Simulation summary

a single Sb adatom on Ag(100) by transition-state theory on RPBE with r2SCAN+rVV10's prefactor (remark: the same calculation in r2SCAN+rVV10 missed its lab check on barriers; the prefactor is assumed, and may be tenfold off) => single-path rate of place exchange between adatom and surface atom at 25 °C 1000 s⁻¹, single-path rate of place exchange between adatom and surface atom at 100 °C 79000 s⁻¹, single-path rate of place exchange between adatom and surface atom at 250 °C 1.1e+07 s⁻¹, single-path rate of place exchange between adatom and surface atom at 400 °C 1.7e+08 s⁻¹
Au/Mg(0001) (single adatom) by transition-state theory on r2SCAN+rVV10 (remark: this method missed its lab check on barriers; the prefactor is assumed, and may be tenfold off) => single-path rate of place exchange between adatom and surface atom at 25 °C 350 s⁻¹, single-path rate of place exchange between adatom and surface atom at 100 °C 30000 s⁻¹, single-path rate of place exchange between adatom and surface atom at 250 °C 4.8e+06 s⁻¹, single-path rate of place exchange between adatom and surface atom at 400 °C 8e+07 s⁻¹
a single Al adatom on Nb(100) by transition-state theory on r2SCAN+rVV10 (remark: this method missed its lab check on barriers; the prefactor is assumed, and may be tenfold off) => single-path rate of place exchange between adatom and surface atom at 25 °C 1.8e-11 s⁻¹, single-path rate of place exchange between adatom and surface atom at 100 °C 9.8e-07 s⁻¹, single-path rate of place exchange between adatom and surface atom at 250 °C 0.25 s⁻¹, single-path rate of place exchange between adatom and surface atom at 400 °C 250 s⁻¹
adsorbed Co monomer on a pseudomorphic Cu double layer on Ru(0001) by transition-state theory on r2SCAN+rVV10 (remark: not checked against measurements; the added element's arrangement is assumed; the prefactor is assumed, and may be tenfold off) => single-path rate of place exchange between adatom and surface atom at 25 °C 1e+06 s⁻¹, single-path rate of place exchange between adatom and surface atom at 100 °C 2.2e+07 s⁻¹, single-path rate of place exchange between adatom and surface atom at 250 °C 7.3e+08 s⁻¹, single-path rate of place exchange between adatom and surface atom at 400 °C 5.1e+09 s⁻¹